Compound; Symmetry; System; Method; Remark; Result
ordered AlP₀.₅Sb₀.₅; I4̄2d; -0.8% uniaxial strain parallel to [100]; DFT (PBEsol); -; "directional harmonic mean hole mass ⟨1/mh*⟩⁻¹ 0.313 m_e; E_strain 0.335 meV atom⁻¹; σ (uniaxial, tension positive) -0.523 GPa"
PdPt₃Ge₈; Pm3̄m; -; AM05; -; electronic density of states near the Fermi level (within about 0.4 eV) 0.467 states/eV per atom
BaAuBiS3; P21/m; -; DFT (LDA); -; calculated E_gap 0.0 eV
Pt₄NiCu₃; P4/mmm; +1.5% uniaxial strain parallel to [100]; hybrid DFT (HSE06); -; calculated E_gap 0.0 eV
C10H8Cl2AgI2N2; P-1; -2.4% biaxial strain in the (001) plane; rVV10; -; "electronic density of states near the Fermi level (within about 0.4 eV) 0.118 states/eV per atom; E_strain 1.435 meV atom⁻¹; average in-plane stress (tensile positive) -0.780 GPa"
In₅H₉; I4mm; -; optB88-vdW; -; mean atomic volume 17 Å^3/atom
Mn₂IrCo₂AuAl₂; Imma; -; DFT (PBEsol); -; mean atomic volume 13 Å^3/atom
Ag12In3Bi; Im-3m; -3.6% uniaxial strain along [001], other dimensions held; DFT (PBEsol); doubtful: the k-mesh, or the interpolation on it, may be too coarse; electronic density of states near the Fermi level (within about 0.4 eV) 0.288 states/eV per atom